When CuZn/GaN(000-1) is calculated with r2SCAN with HSE06 band edges (remark: this method failed its lab check), the electron barrier is 1.74 eV and the hole barrier is 1.41 eV.
We ran r2SCAN+rVV10 with HSE06 band edges on Rh2P(111) on top of LuTaO4(010) (remark: this method failed a lab check: a barrier's change between two metals on one substrate) and found that its electron barrier is 1.10 eV and its hole barrier is 4.61 eV.
We ran r2SCAN+rVV10 with HSE06 band edges on Mo5Si3(101) on top of ScAl3N4(010) [wurtzite (11-20)] (remark: this method failed a lab check: a barrier's change between two metals on one substrate) and found that its electron barrier is 2.09 eV and its hole barrier is 2.95 eV.
When Hf(0001) on top of rhombohedral LaAlO3(0001) is calculated with r2SCAN+rVV10 with HSE06 band edges (remark: this method failed a lab check: a barrier's change between two metals on one substrate), the electron barrier is 1.20 eV and the hole barrier is 4.05 eV.